DFT results

When monoclinic GaIn3Sr3 [C2/m] is calculated with DFT-r2SCAN, the average volume per atom is 32.0 Å^3/atom. We ran r2SCAN+rVV10 on La5Sn2Te2 [Cmce] and found that its electronic density of states at the Fermi level N(EF) is 0.74 per eV per atom.